R-type WSi₂N₄ bilayer with AbBcBbA BcCaCcB stacking, compressed along the stacking direction at 8 GPa, stacking written bottom first, anions in caps by DFT (LDA) (remark: not checked against measurements) → interlayer spacing between the facing atomic planes 2.542 Å, electrostatic potential step (vacuum above minus below) 399.5 mV, interlayer shear mode of rigid layers 27.5 cm-1, interlayer breathing mode of rigid layers 52.3 cm-1, mean electrostatic potential at the upper layer's atoms minus the lower's 389.2 mV